## tetragonal ZrMn4P2 (P42/mnm)
r2SCAN results
heat of formation: -0.69 eV/atom